Computed values

## amorphous HfO2, Pd on Hf's site
HSE06 results
remark: this method missed its lab check; a learned potential made the glass
standard deviation over sites of the vertical charge transition level above the VBM, charge -1 to 0: 0.28 eV
standard deviation over sites of the vertical charge transition level above the VBM, charge -1 to -2: 0.42 eV
standard deviation over sites of the vertical charge transition level above the VBM, charge -2 to -1: 0.22 eV
standard deviation over sites of the vertical charge transition level above the VBM, charge -2 to -3: 0.52 eV